formula, case, theory, remark, Zn 2p binding energy shift relative to defect-free bulk in the initial-state approximation (single atom 2.6 Å from the defect centre) [eV], "initial-state Zn 2p core-level binding-energy shift relative to the perfect crystal, averaged over 2 atoms 2.8 Å from the defect center [eV]", "initial-state Zn 2p core-level binding-energy shift relative to the perfect crystal, averaged over 2 atoms 3.2 Å from the defect center [eV]", "initial-state Zn 2p core-level binding-energy shift relative to the perfect crystal, averaged over 2 atoms 3.8 Å from the defect center [eV]", Zn 2p binding energy shift relative to defect-free bulk in the initial-state approximation (single atom 3.9 Å from the defect centre) [eV], Zn 2p binding energy shift relative to defect-free bulk in the initial-state approximation (single atom 4.0 Å from the defect centre) [eV]
B4 ZnO, "Cu replacing Zn neighboring F replacing O, net charge 0 e", r²SCAN, "such values missed their lab check, which had only other elements", 0.40, 0.39, -0.03, -0.17, -0.03, -0.03